formula & symmetry & case & method & remark & result & experimental value \\
\hline
Sr2GeO2Te2 & C2/m & external pressure of 6 GPa & DFT (r2SCAN) & - & directionally averaged hole effective mass (harmonic mean) 0.346 m₀ & - \\
Li2O & P42/mnm & - & DFT (LDA) & - & directionally averaged hole effective mass (harmonic mean) 1.562 m₀; VRH shear modulus G 32.16 GPa; polycrystalline Young's modulus (Hill) 84.25 GPa; elastic stiffness constant C11 82.11 GPa; elastic stiffness constant C12 77.13 GPa & Li2O (Fm-3m): Young's modulus 140 GPa (ceramic) \\
WMo2Se6 & P-6m2 & -1.5% biaxial strain in the (0001) plane & GFN1-xTB (tight binding) & doubtful: it relaxed to a cell whose proportions differ from the given one's by over 8% & directionally averaged hole effective mass (harmonic mean) 1.060 m₀; energy relative to the unstrained structure 4.739 meV per atom; half-trace of the in-plane stress tensor (compression negative) -2.586 GPa & - \\
Al3Ga5Se5S3 & P3m1 & external pressure of 6 GPa & DFT (LDA) & - & directionally averaged hole effective mass (harmonic mean) 0.340 m₀ & - \\
C8H16N2O8S2 & P-1 & at 3 GPa & r2SCAN+D3(BJ) & doubtful & directionally averaged hole effective mass (harmonic mean) 6.094 m₀ & - \\
In2Mg2O5 & P6_3/mmc & - & vdW-DF2 & doubtful & directionally averaged hole effective mass (harmonic mean) 3.517 m₀ & - \\
BaSbAsO6 & P312 & - & LMBJ & doubtful & directionally averaged hole effective mass (harmonic mean) 3.606 m₀ & - \\
In2PAs & R-3m & - & SCAN+rVV10 & - & directionally averaged hole effective mass (harmonic mean) 0.091 m₀ & - \\